formula & space group & system & functional & remark & work function minus that of the bare surface [eV] \\
\hline
Cu & Fm-3m & adsorbed atomic Cl on the (111) surface, unreconstructed, with the B step (close-packed, with a triangular microfacet), on the vicinal (332) surface with terraces 11.7 Å wide, one Cl per 7.6 Å of step, with Cl at the step, in an fcc hollow, bonded to 2 Cu of the step's edge and 1 Cu of the terrace & DFT-PBEsol & converged only to about 0.04 eV & 0.17 \\
Pd (palladium) & Fm-3m, #225 & Cd solute atom at the (111) surface, unreconstructed stepped (332) surface, 12.7 Å wide terraces, close-packed B steps with triangular microfacets, one step-edge Pd replaced by Cd every 8.2 Å along the edge & DFT-PBEsol & converged only to about 0.04 eV & -0.10 \\
Ru & P63/mmc & solute Si on the (0001) surface, unreconstructed, with the A step (close-packed, with a square microfacet), on the vicinal (01-19) surface with terraces 10.5 Å wide on average, between A and B steps in turn, one Si per 8.1 Å of step, with Si in place of a top-layer Ru atom in the terrace's middle & DFT-PBEsol & converged only to about 0.04 eV & -0.02 \\
Mo (molybdenum) & Im-3m, #229 & atomic chlorine adsorbed on the (110) surface, (5 4 -1) vicinal slab, no reconstruction, steps ∥ [1-11], terraces 11.5 Å across, 1 Cl/8.1 Å of step, mid-terrace adsorption with 3-fold bonding to terrace Mo & DFT-PBEsol & converged only to about 0.04 eV & -0.08 \\